Simulation summary

[LAK on r2SCAN geometries] low-density a-InGaZnO4 (ρ = 4.75 g/cm³), In atom (neighbours O at 2.07, 2.10, 2.10 and 2.44 Å; H at 1.80 Å; nearest metal Ga at 3.05 Å; 1.8 Å from the defect) at interstitial H (charge -1; as H on metal; nearest metals In at 1.8 Å, Ga at 3.0 Å, Ga at 3.0 Å, In at 3.0 Å and Zn at 3.1 Å) (remark: such values missed their lab check, which had only other elements; a learned potential made the glass; usually not the lowest form at this charge): ¹¹⁵In NQCC (C_Q) = 279 MHz, EFG tensor asymmetry = 0.35
[r2SCAN meta-GGA] In2O3 in the amorphous state, In atom (bonded to 5 O; 3.14 Å from the defect) at interstitial H (charge -1; as H on metal; nearest metals In at 1.9 Å, In at 2.0 Å, In at 2.9 Å, In at 3.1 Å and In at 3.1 Å) (remark: such values missed their lab check, which had only other elements; a learned potential made the glass; usually not the lowest form at this charge): ¹¹⁵In NQCC (C_Q) = 140 MHz, EFG tensor asymmetry = 0.46
[r2SCAN meta-GGA] amorphous In-Ga-Zn oxide (In:Ga:Zn = 5:1:3), In atom (bonded to 5 O; 3.99 Å from the defect) at an O vacancy (charge 0; the missing O was bonded to 2 In, 1 Ga and 1 Zn; nearest metals In at 1.6 Å, In at 2.0 Å, Zn at 2.5 Å, Ga at 2.8 Å and Zn at 3.6 Å) (remark: such values missed their lab check, which had only other elements; a learned potential made the glass): ¹¹⁵In NQCC (C_Q) = -141 MHz, EFG tensor asymmetry = 0.57
[LAK on r2SCAN geometries] amorphous In-Ga-Zn oxide (In:Ga:Zn = 4:2:3), In atom (bonded to 5 O at 2.02 to 2.33 Å), defect-free, quenched sample 3 (remark: such values missed their lab check, which had only other elements; a learned potential made the glass): ¹¹⁵In NQCC (C_Q) = 193 MHz
[HSE06 on r2SCAN geometries] a-InGaZnO (In:Ga:Zn = 2:2:1), In atom (bonded to 6 O; to 5 O without the defect; 3.72 Å from the defect) at interstitial H (charge -1; as H on metal; nearest metals Ga at 1.6 Å, In at 2.7 Å, Zn at 2.8 Å, In at 3.1 Å and Ga at 3.5 Å) (remark: such values missed their lab check, which had only other elements; a learned potential made the glass; usually not the lowest form at this charge; includes a lasting rearrangement of the glass; the sign means little, as η is near 1): ¹¹⁵In NQCC (C_Q) = -168 MHz
[LAK on r2SCAN geometries] amorphous In-Ga-Zn oxide (In:Ga:Zn = 1:1:2), In atom (bonded to 5 O and 1 H; to 5 O without the defect; 1.85 Å from the defect) at an O vacancy holding two H (charge 0; as two H on metals; the missing O was bonded to 2 In and 2 Zn; nearest metals Zn at 2.1 Å, Zn at 2.2 Å, In at 2.2 Å, In at 2.5 Å and Zn at 3.5 Å) (remark: such values missed their lab check, which had only other elements; a learned potential made the glass): ¹¹⁵In NQCC (C_Q) = -162 MHz
[r2SCAN meta-GGA] a-In-Zn-O (cation ratio In:Zn = 1:3), In atom (bonded to 5 O at 2.03 to 2.35 Å), melt-quench model no. 4, without defects (remark: such values missed their lab check, which had only other elements; a learned potential made the glass): ¹¹⁵In NQCC (C_Q) = 285 MHz, EFG tensor asymmetry = 0.51
[r2SCAN meta-GGA] a-InGaZnO (In:Ga:Zn = 2:1:1), In atom (bonded to 4 O at 1.99 to 2.17 Å), melt-quench model no. 5, without defects (remark: such values missed their lab check, which had only other elements; a learned potential made the glass): ¹¹⁵In NQCC (C_Q) = -279 MHz, EFG tensor asymmetry = 0.58
[r2SCAN meta-GGA] a-InGaZnO (In:Ga:Zn = 3:1:1), In atom (bonded to 6 O; 2.83 Å from the defect) at interstitial H (charge +1; as a hydroxyl; nearest metals In at 2.6 Å, In at 2.7 Å, In at 2.8 Å, Ga at 2.8 Å and In at 3.0 Å) (remark: such values missed their lab check, which had only other elements; a learned potential made the glass): ¹¹⁵In NQCC (C_Q) = -300 MHz, EFG tensor asymmetry = 0.64
[r2SCAN meta-GGA] a-InGaZnO (In:Ga:Zn = 2:1:3), In atom (bonded to 7 O; to 6 O without the defect; 3.96 Å from the defect) at interstitial H (charge -1; as a hydroxyl; nearest metals Zn at 2.4 Å, Ga at 2.5 Å, In at 2.7 Å, In at 2.7 Å and In at 2.7 Å) (remark: such values missed their lab check, which had only other elements; a learned potential made the glass; metals trap two of the electrons, and in HSE06 such forms are almost never as stable as charge +1; includes a lasting rearrangement of the glass): ¹¹⁵In NQCC (C_Q) = -250 MHz, EFG tensor asymmetry = 0.43
[HSE06 on r2SCAN geometries] a-InGaZnO (In:Ga:Zn = 3:1:2), In atom (bonded to 5 O; 2.41 Å from the defect) at an O vacancy (charge +2; the missing O was bonded to 4 In; nearest metals In at 2.0 Å, In at 2.3 Å, In at 2.4 Å, In at 2.4 Å and Ga at 3.3 Å) (remark: such values missed their lab check, which had only other elements; a learned potential made the glass; includes a lasting rearrangement of the glass): ¹¹⁵In NQCC (C_Q) = 224 MHz
[LAK on r2SCAN geometries] amorphous In-Ga-Zn oxide (In:Ga:Zn = 10:1:1), In atom (bonded to 6 O; to 5 O without the defect; 3.85 Å from the defect) at an O vacancy holding one H (charge -1; as H on metal; the missing O was bonded to 3 In; nearest metals In at 2.1 Å, In at 2.2 Å, In at 2.3 Å, In at 2.6 Å and In at 3.6 Å) (remark: such values missed their lab check, which had only other elements; a learned potential made the glass; it may ionize in a larger cell; metals trap two of the electrons, and in HSE06 such forms are almost never as stable as charge +1): ¹¹⁵In NQCC (C_Q) = 192 MHz
[LAK on r2SCAN geometries] amorphous In-Ga oxide (In:Ga = 3:1), In atom (bonded to 5 O at 2.10 to 2.28 Å), defect-free, quenched sample 2 (remark: such values missed their lab check, which had only other elements; a learned potential made the glass): ¹¹⁵In NQCC (C_Q) = 265 MHz
[r2SCAN meta-GGA] a-In-Zn-O (cation ratio In:Zn = 1:1), In atom (bonded to 6 O; 3.94 Å from the defect) at an O vacancy holding one H (charge +1; as H on metal; the missing O was bonded to 1 In and 3 Zn; nearest metals Zn at 1.7 Å, In at 2.2 Å, Zn at 2.4 Å, Zn at 2.5 Å and In at 3.3 Å) (remark: such values missed their lab check, which had only other elements; a learned potential made the glass; the sign means little, as η is near 1): ¹¹⁵In NQCC (C_Q) = -118 MHz, EFG tensor asymmetry = 0.96
[LAK on r2SCAN geometries] a-InGaZnO (In:Ga:Zn = 4:1:1), In atom (bonded to 5 O; 3.96 Å from the defect) at interstitial H (charge -1; as H on metal; nearest metals In at 1.7 Å, In at 2.1 Å, In at 3.1 Å, Ga at 3.2 Å and Ga at 3.4 Å) (remark: such values missed their lab check, which had only other elements; a learned potential made the glass; usually not the lowest form at this charge): ¹¹⁵In NQCC (C_Q) = -223 MHz
[r2SCAN meta-GGA] a-In-Zn-O (cation ratio In:Zn = 5:1), In atom (bonded to 5 O; 3.69 Å from the defect) at an O vacancy (charge 0; the missing O was bonded to 3 In and 1 Zn; nearest metals In at 1.8 Å, Zn at 2.4 Å, In at 2.6 Å, In at 2.7 Å and In at 3.0 Å) (remark: such values missed their lab check, which had only other elements; a learned potential made the glass; it may ionize in a larger cell): ¹¹⁵In NQCC (C_Q) = 152 MHz, EFG tensor asymmetry = 0.83